Computed values

NbWMo2 (Pm), biaxially strained by -3% in the (001) plane by PET-OMAD-S (machine-learned potential) => total energy per atom referenced to zero strain 29.30 meV/atom, average in-plane normal stress (+ tensile, − compressive) -9.956 GPa
half-Heusler TiCoSb, +1.2% axial strain in the [110] direction by LDA => total energy per atom referenced to zero strain 1.526 meV/atom, axial stress under uniaxial loading (tensile positive) 2.431 GPa
YScTa2O8 (P2), -1% axial strain in the [010] direction by rVV10 (remark: doubtful: it includes the strain energy of another functional's geometry) => total energy per atom referenced to zero strain 2.167 meV/atom
Ga3AlP4 (Pmm2), shear strain of +3.38% between the [100] and [010] directions by SevenNet-0 (machine-learned potential) => total energy per atom referenced to zero strain 1.610 meV/atom, shear stress σ_s 0.740 GPa
InAl5N6 (P3m1), -2.4% biaxial strain in the (0001) plane, other dimensions held by LDA => total energy per atom referenced to zero strain 21.22 meV/atom, average in-plane normal stress (+ tensile, − compressive) -12.84 GPa
Hf4ZrSe10 (P-3m1), biaxially strained by +1.2% in the (0001) plane by MACE-MPA-0+D3(BJ) (machine-learned potential) => total energy per atom referenced to zero strain 2.625 meV/atom, average in-plane normal stress (+ tensile, − compressive) 1.427 GPa
4H-SiC, -1.6% axial strain in the [0001] direction by PET-OMat-S (machine-learned potential) => total energy per atom referenced to zero strain 4.565 meV/atom, axial stress under uniaxial loading (tensile positive) -8.744 GPa
NbOBrI, two-dimensional structure, under an in-plane biaxial strain of +0.75% by MACE-MPA-0 (machine-learned potential) => total energy per atom referenced to zero strain 1.180 meV/atom, mean in-plane 2D stress (positive = tensile) 0.681 N/m
FeSi-type RuSi (P213), +3.6% biaxial strain in the (001) plane, other dimensions held by LDA => total energy per atom referenced to zero strain 47.50 meV/atom, average in-plane normal stress (+ tensile, − compressive) 15.06 GPa
HgCd7S6Te2 (P3m1), biaxially strained by +2% in the (0001) plane by MACE-MPA-0+D3(BJ) (machine-learned potential) => total energy per atom referenced to zero strain 5.006 meV/atom, average in-plane normal stress (+ tensile, − compressive) 1.440 GPa
Cd3Hg3Zn2Se8 (Cmm2), +1.6% biaxial strain in the (001) plane by PBEsol => total energy per atom referenced to zero strain 1.790 meV/atom, average in-plane normal stress (+ tensile, − compressive) 0.683 GPa
K2GeF6 (P-3m1), -0.75% axial strain in the [0001] direction by PBEsol => total energy per atom referenced to zero strain 0.266 meV/atom, axial stress under uniaxial loading (tensile positive) -0.327 GPa
Ti3VO8 (Cm), biaxially strained by -1% in the (001) plane by MACE-MPA-0 (machine-learned potential) => total energy per atom referenced to zero strain 1.002 meV/atom, average in-plane normal stress (+ tensile, − compressive) -1.148 GPa
In2PAs (P-4m2), shear strain of +6.75% between the [001] and [100] directions by GFN1-xTB (tight binding) => total energy per atom referenced to zero strain 9.309 meV/atom, shear stress σ_s 1.661 GPa
Li2In3Sn2Pb (Pmmm), +1.5% biaxial strain in the (001) plane by PBEsol (remark: doubtful: it includes the strain energy of another functional's geometry) => total energy per atom referenced to zero strain 2.168 meV/atom
Ba2ZrTiO6 (P4/mmm), +3% axial strain in the [001] direction by r2SCAN+rVV10 => total energy per atom referenced to zero strain 9.900 meV/atom, axial stress under uniaxial loading (tensile positive) 7.401 GPa
NiPtAg6Cu8 (Pm), (010) biaxial strain, ε_∥ = +2.4%, ε_⊥ = 0 by PBEsol (remark: doubtful) => total energy per atom referenced to zero strain 15.22 meV/atom
V2Al5 (P4/mbm), biaxially strained by +1% in the (001) plane by PET-MAD-S 1.6 (machine-learned potential) => total energy per atom referenced to zero strain 2.718 meV/atom, average in-plane normal stress (+ tensile, − compressive) 2.770 GPa
Ta2Se8I (I422), -1.6% biaxial strain in the (001) plane by PBEsol => total energy per atom referenced to zero strain 2.810 meV/atom, average in-plane normal stress (+ tensile, − compressive) -1.151 GPa
Zn2Hg2Se3Te (Pm), -2.4% uniaxial strain along [100] by PET-OMAD-S (machine-learned potential) => total energy per atom referenced to zero strain 3.803 meV/atom, axial stress under uniaxial loading (tensile positive) -1.850 GPa
La3ScO6 (R3), biaxially strained by -0.8% in the (0001) plane by PBEsol => total energy per atom referenced to zero strain 1.770 meV/atom, average in-plane normal stress (+ tensile, − compressive) -1.897 GPa
HfTiGe2 (Pmma), (001) biaxial strain, ε_∥ = +1.5%, ε_⊥ = 0 by MACE-MPA-0 (machine-learned potential) => total energy per atom referenced to zero strain 8.484 meV/atom, average in-plane normal stress (+ tensile, − compressive) 4.890 GPa
SnSi5C6 (R3), biaxially strained by -1.6% in the (0001) plane by MACE-MPA-0 (machine-learned potential) => total energy per atom referenced to zero strain 9.148 meV/atom, average in-plane normal stress (+ tensile, − compressive) -8.302 GPa
Ni2SiO4 (Fd-3m), -1.2% biaxial strain in the (111) plane by rigid-ion Morse (force field) => total energy per atom referenced to zero strain 3.510 meV/atom, average in-plane normal stress (+ tensile, − compressive) -5.053 GPa
YGa2AlN4 (Pm), biaxially strained by -1.6% in the (001) plane by LDA => total energy per atom referenced to zero strain 5.537 meV/atom, average in-plane normal stress (+ tensile, − compressive) -4.409 GPa
rock-salt AgCl, uniaxial ε_[001] = +3%, ε_⊥ = 0 by r²SCAN => total energy per atom referenced to zero strain 3.672 meV/atom, axial stress under uniaxial loading (tensile positive) 1.722 GPa
LaLuO3 (P3m1), biaxially strained by -1.6% in the (0001) plane by SCAN => total energy per atom referenced to zero strain 6.245 meV/atom, average in-plane normal stress (+ tensile, − compressive) -4.894 GPa
InGa3AlSb5 (R3m), (0001) biaxial strain, ε_∥ = +2%, ε_⊥ = 0 by revTPSS => total energy per atom referenced to zero strain 8.116 meV/atom, average in-plane normal stress (+ tensile, − compressive) 2.141 GPa
Fe3Co2 (I4/mmm), +1.5% biaxial strain in the (001) plane by PET-OMat-S (machine-learned potential) => total energy per atom referenced to zero strain 3.860 meV/atom, average in-plane normal stress (+ tensile, − compressive) 3.570 GPa
Sr2HfSnO6 (P4/m), +0.8% axial strain in the [100] direction by SevenNet-0 (machine-learned potential) => total energy per atom referenced to zero strain 0.507 meV/atom, axial stress under uniaxial loading (tensile positive) 1.466 GPa
MgZn4O5 (R3m), +1% biaxial strain in the (0001) plane, other dimensions held by SevenNet-0 (machine-learned potential) => total energy per atom referenced to zero strain 2.249 meV/atom, average in-plane normal stress (+ tensile, − compressive) 2.856 GPa
Cd2SSe (P-4m2), biaxially strained by -3% in the (001) plane by PET-OMat-S (machine-learned potential) => total energy per atom referenced to zero strain 7.603 meV/atom, average in-plane normal stress (+ tensile, − compressive) -1.482 GPa